Computed values

Q: What does revTPSS give for Sn4Se3S2 in Cm (remark: doubtful: it includes the strain energy of another functional's geometry)?
A: The energy of mixing ΔE_mix (reference states: Sn4S5 and Sn4Se5, both in space group I4/m) is 4.011 meV per atom.